Calculated properties

Within rVV10, Li₂ReCl₆ in P-31m (remark: not the ground state) is found to have an elastic stiffness coefficient c44 of 4.23 GPa, a maximum local spin moment of 2.010 μ_B and a ν (Hill average) of 0.283.

Within SevenNet-0 (machine-learned potential), Ce3ZnN in P4/mmm (remark: doubtful: it relaxed to a cell whose proportions differ from the given one's by over 8%) is found to have an elastic stiffness coefficient c44 of 32.92 GPa, a ν (Hill average) of 0.288, a longitudinal acoustic velocity (polycrystalline average) of 3.745 km s⁻¹, a transverse wave speed cT in a polycrystalline solid of 2.043 km s⁻¹ and a Debye temperature from elastic constants of 246.6 K.

LiBGeS₄ in I-4 was studied in PET-MAD-S 1.6 (machine-learned potential), where its elastic stiffness coefficient c44 equals 37.84 GPa, its ν (Hill average) equals 0.252, its longitudinal acoustic velocity (polycrystalline average) equals 5.436 km s⁻¹, its transverse wave speed cT in a polycrystalline solid equals 3.131 km s⁻¹ and its Debye temperature from elastic constants equals 386.8 K.

Ag₃TaSeTe₃ in R3m was studied in PET-OMat-S (machine-learned potential), where its elastic stiffness coefficient c44 equals 11.19 GPa, its ν (Hill average) equals 0.340, its longitudinal acoustic velocity (polycrystalline average) equals 2.946 km s⁻¹, its transverse wave speed cT in a polycrystalline solid equals 1.452 km s⁻¹ and its Debye temperature from elastic constants equals 161.2 K.

Ti₄PtGa in I422 was studied in PET-OMAD-S (machine-learned potential), where its elastic stiffness coefficient c44 equals 44.14 GPa and its ν (Hill average) equals 0.441.

Co₆ZrSi₄ in P-6m2 was studied in PET-OMat-S (machine-learned potential), where its elastic stiffness coefficient c44 equals 133.6 GPa, its ν (Hill average) equals 0.265, its longitudinal acoustic velocity (polycrystalline average) equals 7.106 km s⁻¹, its transverse wave speed cT in a polycrystalline solid equals 4.021 km s⁻¹ and its Debye temperature from elastic constants equals 582.2 K.

Within PET-OMat-S (machine-learned potential), Cu₆SnGe in P4/mmm is found to have an elastic stiffness coefficient c44 of 38.99 GPa, a ν (Hill average) of 0.377, a longitudinal acoustic velocity (polycrystalline average) of 4.197 km s⁻¹, a transverse wave speed cT in a polycrystalline solid of 1.866 km s⁻¹ and a Debye temperature from elastic constants of 262.2 K.

Within r2SCAN meta-GGA, SrMnSn₃ in Pm-3m (constrained to the SrMnGa₃ lattice) is found to have an elastic stiffness coefficient c44 of 18.03 GPa, a maximum local spin moment of 1.948 μ_B, a ν (Hill average) of 0.356, a longitudinal acoustic velocity (polycrystalline average) of 4.946 km s⁻¹, a transverse wave speed cT in a polycrystalline solid of 2.338 km s⁻¹ and a Debye temperature from elastic constants of 283.2 K.

FrCsNaSb in P-3m1 was studied in PET-MAD-S 1.6+D3(BJ) (machine-learned potential), where its elastic stiffness coefficient c44 equals 9.83 GPa, its ν (Hill average) equals 0.237, its longitudinal acoustic velocity (polycrystalline average) equals 2.283 km s⁻¹, its transverse wave speed cT in a polycrystalline solid equals 1.339 km s⁻¹ and its Debye temperature from elastic constants equals 124.0 K.

cubic LaH₂ was studied in DFT (PBEsol), where its elastic stiffness coefficient c44 equals 47.78 GPa, its ν (Hill average) equals 0.289, its longitudinal acoustic velocity (polycrystalline average) equals 4.552 km s⁻¹, its transverse wave speed cT in a polycrystalline solid equals 2.481 km s⁻¹ and its Debye temperature from elastic constants equals 337.3 K. Experimentally, it has a Debye temperature of 243 K.

KCdCl₂Br in P4/mmm was studied in PET-OMAD-S+D3(BJ) (machine-learned potential), where its elastic stiffness coefficient c44 equals 8.97 GPa, its ν (Hill average) equals 0.324, its longitudinal acoustic velocity (polycrystalline average) equals 3.896 km s⁻¹, its transverse wave speed cT in a polycrystalline solid equals 1.990 km s⁻¹ and its Debye temperature from elastic constants equals 218.6 K.

Sc2RuPt in Fm-3m was studied in vdW-DF-C09, where its elastic stiffness coefficient c44 equals 72.61 GPa, its ν (Hill average) equals 0.328, its longitudinal acoustic velocity (polycrystalline average) equals 5.066 km s⁻¹, its transverse wave speed cT in a polycrystalline solid equals 2.561 km s⁻¹ and its Debye temperature from elastic constants equals 336.2 K.